Computed values

Compound	Symmetry	System	Functional	Remark	⁹¹Zr isotropic hyperfine coupling constant [MHz]
monoclinic ZrO2	P21/c	Ge on Zr's site next to Ge on Zr's site, charge +1, spin 1/2, about Ci symmetry, nucleus: Zr with 7 O at 2.03 to 2.44 Å, 3.92 Å from the atom with the most spin, mean of 2 alike	PBEsol on HSE06 geometries	the isotropic part is numerically unsure by about 3 MHz; the isotropic part lacks core polarization	-1.60